DFT results

Crystal	Method	Atomic volume [Å³/atom]
pyrochlore Sn₂Lu₂O₇	DFT (r2SCAN)	12.4